First-principles data

With hybrid DFT (HSE06), we obtain for an H atom in an interstitial position near the boundary between monoclinic HfO$_{2}$(001) and amorphous SiO$_{2}$ (z = 3.4 Å into a-SiO$_{2}$ (z = 0 at interface 2), nearest bonded atoms 1 O at q = +1 and 1 Si at q = -1) (remark: one site in one model; a metastable level; this method missed its lab check) a defect level (0/-1) measured from the valence band edge of monoclinic HfO$_{2}$ of 2.60 eV, an E$_{CBM}$(monoclinic HfO$_{2}$) − ε(0/-1) of 3.09 eV, a (0/-1) charge transition level above the VBM of amorphous SiO$_{2}$ of 3.20 eV and an E$_{CBM}$(a-SiO$_{2}$) − ε(0/-1) of 4.27 eV.